Calculated properties

## Sn5Te6 [R-3m, rhombohedral]
r2SCAN results
G-modulus: 10 GPa
modulus of elasticity: 28 GPa

## Sc4OsPt3 [P4/mmm, tetragonal]
r2SCAN results
G-modulus: 45 GPa
modulus of elasticity: 123 GPa